First-principles data

Calculations on H2O(ads) → OH(ads) + H(ads) on Mo(110) at a PhEt precoverage of 1.7 nm⁻² (1.75 nm² cell, PhEt: ethylbenzene) with rev-vdW-DF2 (remark: the search may have missed a lower arrangement of the layer) yield an O-H bond length in the transition state (breaking bond) of 1.23 Å, a magnitude of the imaginary vibrational wavenumber at the saddle point, slab kept rigid of 1213 cm^-1, a net Bader charge of the adsorbate at the transition state of -0.44 e and a ΔZPE‡ (forward) of -0.18 eV.
Calculations on the reaction H2O* → OH* + H* on Si/Ti-terminated Ti5Si3(0001) with rev-vdW-DF2 (remark: the program warned about an electronic state) yield an O-H bond length in the transition state (breaking bond) of 1.05 Å, a magnitude of the imaginary vibrational wavenumber at the saddle point, slab kept rigid of 166 cm^-1, a net Bader charge of the adsorbate at the transition state of -0.21 e and a ΔZPE‡ (forward) of -0.11 eV.
With rev-vdW-DF2, we obtain for the decomposition of H2O* to OH* + H* over Rh(111) in the presence of coadsorbed cyclopentadienyl (Cp) at 1.9 nm⁻² (1.57 nm² cell) an O-H bond length in the transition state (breaking bond) of 1.49 Å, a magnitude of the imaginary vibrational wavenumber at the saddle point, slab kept rigid of 992 cm^-1, a net Bader charge of the adsorbate at the transition state of -0.33 e and a ΔZPE‡ (forward) of -0.18 eV.
Calculations on the reaction Hdmap* → dmap* + H* on Al-terminated Ni2Al3(10-11) (Hdmap: 1-dimethylamino-2-propanol, dmap: 1-dimethylamino-2-propoxide) with rev-vdW-DF2 yield an O-H bond length in the transition state (breaking bond) of 1.24 Å, a magnitude of the imaginary vibrational wavenumber at the saddle point, slab kept rigid of 1380 cm^-1, a net Bader charge of the adsorbate at the transition state of -0.81 e and a ΔZPE‡ (forward) of -0.17 eV.